First-principles data

According to r²SCAN+rVV10, non-polar orthorhombic Hf0.5Zr0.5O2 (space group Pbcn) doped with 6.25 cat.% Ti (clamped to the polar phase's (001) plane at -3% biaxial strain, in its own lowest orientation, one quasi-random Hf15Zr15Ti2O64 cell) has a V per cation of 35.64 Å3 and a mean in-plane stress (tensile positive) of -5.8 GPa.

According to r²SCAN+rVV10, Hf0.5Zr0.5O2:La,Y (antipolar Pbca, La = 3.12% of cations, Y = 3.12% of cations, compensating V_O = 1.56% of O sites) (stress-free, one quasi-random Hf15Zr15LaYO63 cell) has a V per cation of 33.73 Å3.

According to r²SCAN+rVV10, Ti-doped tetragonal HfO2 (P42/nmc) with 6.25% of the cation sites substituted (clamped to the polar phase's (001) plane at 0% biaxial strain, in its own lowest orientation, one quasi-random Hf30Ti2O64 cell) (remark: the tetragonal cell is distorted, and is tetragonal only on average) has a V per cation of 33.08 Å3 and a mean in-plane stress (tensile positive) of -0.8 GPa.

At the r²SCAN+rVV10 level, zinc blende Zn0.67Mg0.33O doped with Y on 8.33% of cation sites, charge-compensated by cation vacancies on 4.17% of cation sites (stress-free, one quasi-random Zn26Mg16Y4O48 cell) shows a V per cation of 23.91 Å3.

At the r²SCAN+rVV10 level, wurtzite AlN with Ca on 4.17% of the cation sites and Ta on 2.08% of the cation sites (stress-free, one quasi-random Al45Ca2TaN48 cell, lowest unconstrained path found for polarization reversal in 48 formula units) shows a transition-state volume per cation of 21.86 Å3, a c/a at the transition state of 1.623 and a calculated energy gap (at the transition state) of 3.2 eV.

According to r²SCAN+rVV10, In-substituted wurtzite Ga0.75Sc0.25N (4.17% cation-site substitution) (stress-free, one quasi-random Ga34Sc12In2N48 cell, uniform polarization reversal through the layered hexagonal structure) has a transition-state volume per cation of 23.39 Å3, a c/a at the transition state of 1.339 and a calculated energy gap (at the transition state) of 1.9 eV.

At the r²SCAN+rVV10 level, wurtzite AlN with In on 8.33% of the cation sites, with the dopants filling whole columns along c (stress-free, Al44In4N48 cell, uniform polarization reversal through the layered hexagonal structure) shows a transition-state volume per cation of 20.26 Å3, a c/a at the transition state of 1.278 and a calculated energy gap (at the transition state) of 3.2 eV.

According to r²SCAN+rVV10, planar-constrained hexagonal h-GaN with 41.7% of the cations replaced by Sc (clamped to the wurtzite phase's (0001) plane at +1% biaxial strain, one quasi-random Ga28Sc20N48 cell) has a V per cation of 23.11 Å3, a lattice constant ratio (c/a) of 1.399 and a mean in-plane stress (tensile positive) of -15.0 GPa.

According to r²SCAN+rVV10, Hf0.5Zr0.5O2:Gd (Pca2₁, 6.25% cation-site substitution, 1.56% of O sites vacant for charge balance) ((001) film at 0% biaxial strain, one quasi-random Hf15Zr15Gd2O63 cell, lowest unconstrained path found for polarization reversal in 32 formula units) (remark: 4f levels left out) has a transition-state volume per cation of 34.04 Å3 and a calculated energy gap (at the transition state) of 4.1 eV.

At the r²SCAN+rVV10 level, non-polar orthorhombic (Pbcn) Hf0.5Zr0.5O2 with Mn on 3.12% of the cation sites and compensating vacancies on 1.56% of the O sites (stress-free, one quasi-random Zr16Hf15MnO63 cell) shows a V per cation of 36.48 Å3 and a net spin moment per supercell from a spin-parallel start of 5 μB.

According to r²SCAN+rVV10, Zn/Nb co-substituted wurtzite GaN with cation-site fractions of 25% Zn and 12.5% Nb (stress-free, one quasi-random Ga30Zn12Nb6N48 cell) has a V per cation of 23.61 Å3, a lattice constant ratio (c/a) of 1.614 and an internal parameter u averaged over the cell of 0.3785.

According to r²SCAN+rVV10, Gd-substituted wurtzite GaN (8.33% cation-site substitution) ((0001) film at -2% biaxial strain, one quasi-random Ga44Gd4N48 cell, lowest unconstrained path found for polarization reversal in 48 formula units) (remark: 4f levels left out) has a transition-state volume per cation of 23.64 Å3, a c/a at the transition state of 1.714 and a calculated energy gap (at the transition state) of 2.2 eV.

At the r²SCAN+rVV10 level, HfO2 in the orthorhombic Pbcn structure with 12.5% In on the cation sublattice and 3.12% charge-compensating vacancies on the O sublattice (stress-free, one quasi-random Hf28In4O62 cell) shows a V per cation of 36.52 Å3.

At the r²SCAN+rVV10 level, planar-constrained hexagonal h-GaN with 16.7% of the cations replaced by Be and 16.7% by Sn (stress-free, one quasi-random Ga32Be8Sn8N48 cell) shows a V per cation of 22.59 Å3 and a lattice constant ratio (c/a) of 1.492.

According to r²SCAN+rVV10, Cr-substituted wurtzite AlN (50% cation-site substitution) (stress-free, one quasi-random Al24Cr24N48 cell, uniform polarization reversal through the layered hexagonal structure) (remark: an electronic state is unsure) has a transition-state volume per cation of 20.82 Å3 and a c/a at the transition state of 1.319.

At the r²SCAN+rVV10 level, Gd-doped monoclinic HfO2 (P21/c) with Gd on 6.25% of cation sites and charge-compensating vacancies on 1.56% of O sites (clamped to the polar phase's (001) plane at +1% biaxial strain, in its own lowest orientation, one quasi-random Hf30Gd2O63 cell) shows a V per cation of 34.95 Å3 and a mean in-plane stress (tensile positive) of 2.9 GPa.

According to r²SCAN+rVV10, Hf0.5Zr0.5O2 (polar orthorhombic, Pca2_1) co-doped with Gd on 6.25% and Ti on 3.12% of cation sites, with charge-compensating vacancies on 1.56% of the O sublattice (stress-free, one quasi-random Zr15Hf14Gd2TiO63 cell, uniform polarization reversal through the tetragonal structure) (remark: 4f levels left out) has a transition-state volume per cation of 33.79 Å3 and a calculated energy gap (at the transition state) of 3.2 eV.

At the r²SCAN+rVV10 level, HfO2 (polar orthorhombic, Pca2_1) co-doped with Y on 6.25% and Ce on 3.12% of cation sites, with charge-compensating vacancies on 1.56% of the O sublattice (stress-free, one quasi-random Hf29Y2CeO63 cell) shows a V per cation of 33.68 Å3 and a mean polar displacement of the anions from their fluorite sites of 0.265 Å.

According to r²SCAN+rVV10, zinc blende GaN with Gd on 41.7% of the cation sites (stress-free, one quasi-random Ga28Gd20N48 cell) has a V per cation of 28.00 Å3.

According to r²SCAN+rVV10, Pca2₁ Hf0.5Zr0.5O2 with Sc on 12.5% and Ta on 12.5% of the cation sites (stress-free, one quasi-random Hf12Zr12Sc4Ta4O64 cell, uniform polarization reversal with the polar and spacer layers swapping roles) (remark: another path to the same state is lower) has a transition-state volume per cation of 35.01 Å3 and a calculated energy gap (at the transition state) of 4.5 eV.

At the r²SCAN+rVV10 level, Sc-substituted wurtzite AlN (37.5% cation-site substitution) (stress-free, one quasi-random Al30Sc18N48 cell) shows a V per cation of 23.32 Å3, a lattice constant ratio (c/a) of 1.524 and an internal parameter u averaged over the cell of 0.3964.

According to r²SCAN+rVV10, planar-constrained hexagonal h-AlN with 16.7% of the cations replaced by Mg and 8.33% by V (stress-free, one quasi-random Al36Mg8V4N48 cell) has a V per cation of 20.05 Å3 and a lattice constant ratio (c/a) of 1.244.

At the r²SCAN+rVV10 level, ZrO2:Mg (Pca2₁, 3.12% cation-site substitution, 1.56% of O sites vacant for charge balance) ((001) film at 0% biaxial strain, one quasi-random Zr31MgO63 cell) shows a V per cation of 33.89 Å3, a mean polar displacement of the anions from their fluorite sites of 0.273 Å and a mean in-plane stress (tensile positive) of 0.0 GPa.

According to r²SCAN+rVV10, Hf0.5Zr0.5O2:Ca (Pca2₁, 3.12% cation-site substitution, 1.56% of O sites vacant for charge balance) (stress-free, one quasi-random Zr16Hf15CaO63 cell, uniform polarization reversal through the tetragonal structure) has a transition-state volume per cation of 33.69 Å3 and a calculated energy gap (at the transition state) of 4.3 eV.